DFT results

Compound  Space group  System  Functional  Thermopower S with 1e+18 carriers/cm³ at 300 K [uV/K]  Thermopower S with 1e+19 carriers/cm³ at 300 K [uV/K]  Thermopower S with 1e+20 carriers/cm³ at 300 K [uV/K]
silver beryllium tin sulfide Ag2BeSnS4  I-4, No. 82  electron carriers  r²SCAN + spin-orbit coupling  -300  -127  -35